## hydroxylated m-HfO2(-111) with terminal and bridging OH coverages of 2.3 and 2.3 nm⁻², F atom (in C5HF6O2; bonded to C; one of 6 alike) of reacted hexafluoroacetylacetone (enol) (split into C5HF6O2 (on Hf) and H (on O)), coverage 0.76 per nm²
r2SCAN ΔSCF on r2SCAN+rVV10 geometries results
remark: its lab check passed, but had no case like this; other products may be lower
binding energy E_b of the fluorine 1s level with respect to the vacuum level of the surface without adsorbates (calibrated to one measured line): 693.50 eV

## (101) surface of α-cristobalite SiO2 with a single-silanol density of 4.9 nm⁻², etch step (*O)3Si(SH) + HF(g) + H2O(g) → (*O)2SiF(SH) + *OH + H2O(g) (HF breaking the Si-O back bond, with H2O as the proton's relay), 1.63 nm² cell
r2SCAN+rVV10 results
change in zero-point energy from the adsorbed reactant to the transition state: 0.02 eV
ZPE(TS) − ZPE(separated reactants): 0.20 eV
vibrational zero-point term in the energy of co-adsorption of both unreacted molecules: 0.18 eV
zero-point contribution to ΔE_rxn from separated reactants to separated products: 0.11 eV

## non-crystalline InGaZnO4 formed by cooling at 3 kelvin per picosecond, O atom (bonded to 2 In, 1 Ga and 1 Zn; 3.12 Å from the defect) at an O vacancy holding one H (charge -1; as H on metal; the missing O was bonded to 1 In, 1 Ga and 1 Zn; nearest metals In at 1.7 Å, Ga at 1.8 Å, Zn at 2.1 Å, Zn at 2.8 Å and Ga at 3.1 Å)
LAK on r2SCAN geometries results
remark: such values missed their lab check; a learned potential made the glass; metals trap two of the electrons, and in HSE06 such forms are almost never as stable as charge +1
C_Q (e²qQ/h) of ¹⁷O: -2.12 MHz

## gaseous CF3C
ωB97M-V//ωB97X-D3(BJ) results
remark: not checked against measurements
adiabatic electron affinity (AEA): 2.56 eV